According to r2SCAN meta-GGA, a Ga atom (bonded to 5 O; 3.42 Å from the defect) at interstitial H (charge -1; as a hydroxyl; nearest metals Ga at 2.3 Å, Ga at 2.6 Å, In at 2.9 Å, Ga at 2.9 Å and Zn at 3.0 Å) in InGaZnO4 (amorphous, quench rate = 270 K/ps) (remark: not checked against measurements; a learned potential made the glass; metals trap two of the electrons, and in HSE06 such forms are almost never as stable as charge +1; includes a lasting rearrangement of the glass; without the cell's charged background, about 0.2 eV higher per unit of positive charge; with the core hole its sign may differ) has a Ga 1s BE shift (initial state only) vs. mean Ga BE of the defect-free film of 0.25 eV and an initial-state ΔBE(Ga 1s) vs. the same atom without the defect of -0.04 eV.